Simulation summary

| crystal | space group | system | theory | remark | result |
|---|---|---|---|---|---|
| h-BN | No. 194 | Rh on the B site | DD-RSH-CAM | less sure for a partly filled d or f shell | transition level ε(2-/3-) measured from the VBM 6.39 eV; transition level ε(2-/3-) measured down from the CBM 0.34 eV |
| wurtzite GaN | No. 186 | As on the N site adjacent to a vacant Ga site, overall spin moment 1 μB when the defect charge is -2, 0 μB when it is -3 | hybrid DFT (HSE06) | - | transition level ε(2-/3-) measured from the VBM 3.00 eV; transition level ε(2-/3-) measured down from the CBM 0.21 eV |
| As substitutional at the S site of freestanding single-layer 1T-SnS2 | - | - | dielectric-dependent range-separated hybrid r2SCAN | one charge is never the lowest in HSE06 (negative U); such values missed their lab check | transition level ε(+/0) measured from the VBM 1.75 eV; transition level ε(+/0) measured down from the CBM 1.84 eV; absolute (+1/0) transition level (vacuum level = 0) -6.28 eV; transition level ε(0/-) measured from the VBM 1.85 eV; transition level ε(0/-) measured down from the CBM 1.74 eV; absolute (0/-1) transition level (vacuum level = 0) -6.18 eV |
| β-Si3N4 | P63/m | interstitial Ir, net spin 1 μB at charge 0 and 0 μB at charge -1 | DFT (r2SCAN) | this method missed its lab check | transition level ε(0/-) measured from the VBM 2.55 eV; transition level ε(0/-) measured down from the CBM 2.44 eV |
| extra Ba atom in OSG (SiCOH) with a methyl group on every Si | - | energetically preferred site of each cell, arithmetic mean over cells | DFT (r2SCAN) | not checked against measurements; the glass is a bond-switching model | transition level ε(2+/0) measured from the VBM 3.54 eV |
| o-HfO2 | No. 29 | Ru interstitial defect | r2SCAN with HSE06 band edges | a lower state may be missing; less sure for a partly filled d or f shell; an unsure finite-size correction; the carriers may be the host's own; a charge may not be stable; the host's gap may be too narrow | transition level ε(5+/4+) measured from the VBM 0.56 eV; transition level ε(5+/4+) measured down from the CBM 5.53 eV |
| 4H-SiC | P63mc | Rh on Si's site, on the hexagonal site of Si, net spin 2 μB at charge -1 and 3 μB at charge -2 | hybrid DFT (HSE06) | - | transition level ε(-/2-) measured from the VBM 2.65 eV; transition level ε(-/2-) measured down from the CBM 0.49 eV |
| wurtzite AlN | - | antisite N on the Al sublattice, lowest-energy configuration for each charge state | hybrid DFT (HSE06) | not checked against measurements | transition level ε(+/0) measured from the VBM 2.22 eV; ∂(ε(+1/0) − E_VBM)/∂P -1 meV/GPa; pressure coefficient of EC − ε(+1/0) 45 meV/GPa |